crystal & space group & functional & remark & ΔE$_f$ [eV atom⁻¹] \\
\hline
Ca3YLu2Co6 & Cmmm & PET-OMat-S (machine-learned potential) & - & 0.12 \\
CaScCu$_2$Si$_2$ & P$\bar{3}$m1, trigonal & MACE-MPA-0 (machine-learned potential) & - & -0.54 \\
ordered Sr$_{0.75}$Ca$_{0.25}$Cl$_2$ & Pm$\bar{3}$m, cubic & mBEEF & - & -2.80 \\
TlFeB$_2$O$_6$ & R$\bar{3}$, rhombohedral & r2SCAN & not the ground state & -1.91 \\
Ba$_2$Sr$_2$AsBiO & Imm2, orthorhombic & PBEsol & - & -1.56 \\
ScCo$_4$Zn & F$\bar{4}$3m, cubic & PET-OMat-S (machine-learned potential) & - & -0.20 \\
CuSnBi & F-43m & GAM & - & 0.14 \\
HfAlSi & P3$_2$12, trigonal & PET-OMat-S (machine-learned potential) & - & -0.30 \\
ZrGa & P4/mmm, tetragonal & HSE06 & doubtful: it includes the strain energy of another functional's geometry & -0.59 \\
Ti6AgSb2 & P-62m & rMS-RPBEl & - & -0.30 \\
BeCd$_2$Se$_3$ & P3m1, trigonal & LDA & doubtful: it includes the strain energy of another functional's geometry & -0.52 \\
Zr$_6$Zn$_4$InSn & I4/mmm, tetragonal & PBEsol & - & -0.34 \\